Simulation summary

| Crystal | Symmetry | Method | Density of states within about 0.2 eV of the Fermi level [states/eV per atom] | Mean Fermi velocity [10⁵ m/s] |
|---|---|---|---|---|
| rock-salt GaTe | Fm-3m, #225 | HSE12s | 0.371 | 12.16 |